Simulation summary

At the DFT (r2SCAN) level, largely disordered Ca₃Mo on an amorphous HfO₂ substrate, with 4.5 O/nm² at the interface (remark: a learned potential made the glass; this method failed its lab check) shows an effective gate work function φm,eff of 3.345 eV.